At the r2SCAN level, an O atom (bonded to 1 In, 1 Ga and 2 Zn; 3.16 Å from the defect) at interstitial H (charge -1; as H on metal; nearest metals Zn at 1.6 Å, Zn at 2.0 Å, In at 2.7 Å, Ga at 2.8 Å and Zn at 3.1 Å) in amorphous phase of InGaZnO4 (270 K/ps quench) (remark: not checked against measurements; a learned potential made the glass; usually not the lowest form at this charge; includes a lasting rearrangement of the glass; without the cell's charged background, about 0.2 eV higher per unit of positive charge; with the core hole its sign may differ) shows an initial-state contribution to the O 1s binding energy shift from the average over O atoms in the defect-free film of 0.11 eV and an initial-state oxygen 1s core-electron binding energy minus that of the same atom without the defect of 0.22 eV.